Simulation summary

LiF surface with (100) orientation, ligand transfer F* + B(NMe2)3 → NMe2* + BF(NMe2)2, which hands NMe2 to a top Li atom (originally bonded to 5 F), A = 1.18 nm² per surface cell by r2SCAN+rVV10 (remark: the saddle may be that of another motion) → interatomic N-Li distance in the activated complex (bond made by the reaction) 1.95 Å, interatomic B-F distance in the activated complex (bond made by the reaction) 1.42 Å, B-N separation at the saddle point (bond broken in the reaction) 2.91 Å, F-Li separation at the saddle point (bond broken in the reaction) 2.33 Å, lower bound for the TS imaginary mode (magnitude) 120 1/cm